Simulation summary

crystal & case & method & remark & result \\
\hline
Sn-O bond breaking by H$_{3}$PO$_{4}$(aq) in SnO$_{2}$ modeled as a Sn(OH)$_{2}$F-OSn(OH)$_{3}$ cluster & 3 additional explicit water molecules, 1 M etchant, pathway in which the metal first binds the incoming group & PBE0-D3(BJ)/SMD//B3LYP-D4 & this method missed its lab check; no saddle was found, so a constrained structure stands in for it; includes the metal's uptake of water; the metal may hold too few waters; forms with a further bridge, which can be much lower, were left out & Gibbs free energy ΔG at 25 °C of the second transition state, in which the Sn–O bond breaks and H is transferred, referenced to infinitely separated reactants -64.9 kJ/mol \\
aqueous cleavage of the Si-O bond of Si(OSiH3)2(SiH3)-OSiH3 (a cluster model of silicon's native oxide) by H3PO4 & extra explicit waters: 3, etchant: 1 M, mechanism: associative & r²SCAN-D4/SMD//B3LYP-D4 & this method missed its lab check; in ωB97M-V/SMD it lies below a neighboring minimum, so is no barrier from that side & Gibbs free energy ΔG at 25 °C of the second transition state, in which the Si–O bond breaks and H is transferred, referenced to infinitely separated reactants 67.4 kJ/mol \\
Si–Si bond-breaking reaction in H2O solution between the NH$_{2}$O⁻ anion and a corner SiH-Si unit of the H-saturated Si10 cage representing a silicon (111) facet & extra explicit waters: 3, etchant: 1 M, mechanism: associative & ωB97M-V/C-PCM//B3LYP-D4 & this method missed its lab check; no saddle was found, so a constrained structure stands in for it & ΔG(TS2, Si–Si cleavage) vs. separated reactants at 25 °C 33.6 kJ/mol \\
aqueous Si–O bond cleavage by H2O, assisted by H$_{3}$PO$_{4}$, in the low-k organosilicate model cluster Si(CH$_{3}$)$_{3}$-OH & extra explicit waters: 3, etchant: 1 M, mechanism: associative & LC-ωPBE-D3(BJ)/SMD//B3LYP-D4 & this method missed its lab check; in ωB97M-V/SMD it lies below a neighboring minimum, so is no barrier from that side & Gibbs free energy ΔG at 25 °C of the second transition state, in which the Si–O bond breaks and H is transferred, referenced to infinitely separated reactants 77.3 kJ/mol \\
the aqueous cleavage of the Si-H bond of SiH(NH2)2-H (a cluster model of hydrogen-rich nitride or polysilazane) by water & 3 further explicit waters, in pure water, associative path & LC-ωPBE-D3(BJ)/SMD//B3LYP-D4 & this method missed its lab check; in ωB97M-V/SMD it lies below a neighboring minimum, so is no barrier from that side & free energy of the second transition state (2 hydrogen transfers) with respect to the isolated reactants at 25 °C 42.0 kJ/mol \\
Sn–N bond breaking by HF$_{2}$⁻(aq) in the Sn(OH)$_{3}$-NHSn(OH)$_{3}$ cluster model of an oxidized Sn nitride surface & 3 additional explicit water molecules, 1 M etchant, pathway in which the metal first binds the incoming group & PBE0-D3(BJ)/SMD//B3LYP-D4 & this method missed its lab check; includes the metal's uptake of water; the metal may hold too few waters; forms with a further bridge, which can be much lower, were left out & Gibbs free energy ΔG at 25 °C of the second transition state, in which the Sn–F bond forms and hydrogen is transferred, referenced to infinitely separated reactants -84.1 kJ/mol; relative Gibbs energy ΔG of INT2 (bond uncleaved, incoming non-water group bound to the metal, 25 °C, separated reactants as zero) -135.8 kJ/mol \\
aqueous oxidation of the Si-H bond of Si(SiH3)(CH3)(OH)-H (a cluster model of silicon with carbon) by peracetic acid & 3 extra explicit H2O, [etchant] = 1 M, multistep oxidation pathway & r²SCAN-D4/SMD//B3LYP-D4 & this method missed its lab check; in ωB97M-V/SMD it lies below a neighboring minimum, so is no barrier from that side & free energy of the second transition state (2 hydrogen transfers) with respect to the isolated reactants at 25 °C 68.1 kJ/mol \\
aqueous-phase Si-N cleavage by HF + H$_{3}$PO$_{4}$ in Si(NHSiH$_{3}$)$_{2}$F-NHSiH$_{3}$ (SiN cluster model) & microsolvated by 3 additional H2O, c(preassociated etchant) = 1 mol/L, associative path & ωB97M-V/SMD//B3LYP-D4 & this method missed its lab check & relative Gibbs energy of TS2 (hydrogen transfer, 25 °C, separated reactants as zero) -0.6 kJ/mol \\
reaction of F⁻ with the SiH(SiH$_{3}$)$_{2}$–Br cluster model of halogen-etched Si that breaks the Si–Br bond in water & extra explicit waters: 3, etchant: 1 M, mechanism: associative & PBE0-D3(BJ)/SMD//B3LYP-D4 & this method missed its lab check; no saddle was found, so a constrained structure stands in for it & relative free energy of TS2 at 25 °C (Si-Br cleavage, separated reactants taken as zero) -31.7 kJ/mol \\
aqueous cleavage of the Si-O bond of Si(OH)3-OB(OH)3⁻ (a cluster model of borosilicate glass) by HF with HCl & microsolvated by 3 additional H2O, c(preassociated etchant) = 1 mol/L, associative path & ωB97M-V/SMD//B3LYP-D4 & this method missed its lab check; in ωB97M-V/SMD it lies below a neighboring minimum, so is no barrier from that side & relative Gibbs energy of TS2 (hydrogen transfer, 25 °C, separated reactants as zero) -13.3 kJ/mol; ΔG(isolated reactants → H-transfer TS4) at 25 °C -13.8 kJ/mol \\
reaction in which H$_{2}$O$_{2}$ in water oxidizes the indium–arsenic bond of the InAs model cluster In(OH)$_{2}$(H$_{2}$O)-AsH$_{2}$ & multistep oxidation pathway, [etchant] = 1 M, without additional explicit water & PBE0-D3(BJ)/SMD//B3LYP-D4 & this method missed its lab check; in ωB97M-V/SMD it lies below a neighboring minimum, so is no barrier from that side; includes the metal's uptake of water; the metal may hold too few waters & free energy of the second transition state (2 hydrogen transfers) with respect to the isolated reactants at 25 °C -241.2 kJ/mol \\
combined attack of HF and H$_{3}$O⁺ on an YCl$_{2}$(H$_{2}$O)-OY(OH)$_{2}$(H$_{2}$O) cluster representing Y$_{2}$O$_{3}$ with Y–O bond rupture in aqueous medium & 3 extra explicit H2O, [preassociated etchant] = 1 M, via initial coordination of the entering group to the metal & r²SCAN-D4/SMD//B3LYP-D4 & this method missed its lab check; includes the metal's uptake of water; the metal may hold too few waters; forms with a further bridge, which can be much lower, were left out & relative free energy of TS2 at 25 °C (Y-O cleavage, separated reactants taken as zero) -177.6 kJ/mol; ΔG(separated reactants → product complex) at 25 °C -198.3 kJ/mol \\